First-principles data

1. TaNbO₅ (Pmn2₁, No. 31), ε = +3% along [001], all other strain components zero: DFT (PBE) uniaxial stress (+ tensile, − compressive) 8.491 GPa
2. molybdenum sulfide selenide (P3̄m1, No. 164), -1% uniaxial deformation along [112̄0]: r²SCAN+D3(BJ) unit-cell edge length a 3.231 Å, c 25.38 Å, crystallographic density D_x 6.031 g/cc, average nearest-neighbour interatomic distance 2.459 Å, minimum distance from Se to its nearest neighbors 2.507 Å, largest Se–ligand distance in the first coordination shell 2.516 Å